Computed values

| Formula | Symmetry | System | Theory | Shortest Nb–O interatomic distance [Å] | k_stretch(Nb–O) for the nearest O [eV/Å²] | Distance from Nb to each of its 2nd to 3rd closest O neighbors [Å] | Radial force constant k_r between Nb and each of the 2nd to 3rd closest neighbouring O atoms [eV/Å²] | Distance between Nb and its 4th closest O neighbour [Å] | k_stretch(Nb–O) for the 4th nearest O [eV/Å²] |
|---|---|---|---|---|---|---|---|---|---|
| β-gallium oxide | C2/m | Nb incorporated on the Ga sublattice, octahedrally coordinated Ga site, +1 charge state, 1 unpaired electron | PBEsol | 1.97 | 10.2 | 2.00 | 10.5 | 2.05 | 5.9 |